DFT results

[r²SCAN+rVV10] clean Ru(0001) surface, reaction Si(nPr)Cl3 → SiC3H7* + Cl* + Cl* + Cl* (Si(nPr)Cl3 = trichloro(propyl)silane), in-plane cell area 1.01 nm² (remark: not checked against measurements): reaction energy (from the separated reactants to the adsorbed products, with the surface annealed) = -4.70 eV